Computed values

PBEsol predicts that the Σ11 (113)[1-10] symmetric tilt grain boundary in fcc Ir (tension along z (GB normal) at 0 K, ε_xx = ε_yy = 0, 22-site bicrystal, min. width 2.7 Å, inter-GB distance 13 Å, ENCUT = 450 eV, ε_zz referred to the pure bicrystal length, σ_zz > 0 for tension) has a normal stress under 0% tensile strain of 0.4 GPa, a normal stress under 3% tensile strain of 18.0 GPa, a normal stress under 6% tensile strain of 31.1 GPa and a normal stress under 9% tensile strain of 40.0 GPa. PBEsol predicts that interstitial B at the Σ5 (310)[001] symmetric tilt grain boundary in bcc Mo (0 K tensile test normal to the GB at fixed cross section, one B solute per 0.31 nm² of GB, bicrystal model with 52 sites, 5.2 Å smallest width and 13 Å GB spacing, elongation relative to the clean bicrystal, tension positive) has a normal stress under 0% tensile strain of -4.6 GPa, a normal stress under 3% tensile strain of 8.2 GPa, a normal stress under 6% tensile strain of 18.6 GPa, a normal stress under 9% tensile strain of 26.5 GPa, a normal stress under 12% tensile strain of 30.9 GPa and a normal stress under 15% tensile strain of 33.3 GPa. PBEsol gives the Σ9 (114)[1-10] symmetric tilt grain boundary in bcc W (pulled along its normal at 0 K with the lateral lattice held, 34-site bicrystal 4.5 Å across at its narrowest with boundaries 13 Å apart, 450 eV cutoff, strain counted from the clean bicrystal's length, tension positive) (remark: not fully relaxed) a normal stress under 15% tensile strain of 23.0 GPa. r2SCAN gives the fcc Cu Σ5(310)[001] symmetric tilt grain boundary with substitutional Sb (0 K tensile test normal to the GB at fixed cross section, one Sb solute per 0.20 nm² of GB, bicrystal model with 40 sites, 3.6 Å smallest width and 12 Å GB spacing, elongation relative to the clean bicrystal, tension positive) (remark: not fully relaxed) a normal stress under 18% tensile strain of 8.6 GPa. r2SCAN gives a perfect crystal of fcc Rh (smallest cell, too small to slip, elongated along the normal to (111) at 0 K without lateral cell relaxation or shear, tensile stress counted positive) a normal stress under 18% tensile strain of 40.8 GPa, a normal stress under 21% tensile strain of 41.0 GPa, a normal stress under 21.75% tensile strain of 40.9 GPa, a normal stress under 22.5% tensile strain of 40.8 GPa, a normal stress under 24% tensile strain of 40.4 GPa and a normal stress under 27% tensile strain of 39.1 GPa. RPBE gives the Σ9 (221)[1-10] symmetric tilt grain boundary in CsCl-type NiAl (pulled along its normal at 0 K with the lateral lattice held, 56-site bicrystal 4.0 Å across at its narrowest with boundaries 14 Å apart, 450 eV cutoff, strain counted from the clean bicrystal's length, tension positive) (remark: a lower structure of the boundary may exist; not fully relaxed) a normal stress under 21.75% tensile strain of 12.8 GPa, a normal stress under 22.5% tensile strain of 12.8 GPa and a normal stress under 24% tensile strain of 12.1 GPa.